According to r2SCAN+rVV10, a surface O atom (bonded to Si, and to Si of the adsorbate; 0.3 Å below the adsorbate-free surface's top heavy atom; one of 2 alike) beside the adsorbed product of the step O-H* + O-SiHCl2* → (O)2SiHCl* + HCl (earlier: SiHCl3 binds at O-H and loses Cl as HCl) on SiO2 (amorphous, 4.1 surface OH per nm²) (coverage 0.69 per nm²) (remark: one small patch, and a learned potential made the glass; the surface is metastable, as it has a lower form; the product may have lower forms) has a d(O–Si) of 1.62 Å and an O–Si bond length to the adsorbate of 1.62 Å.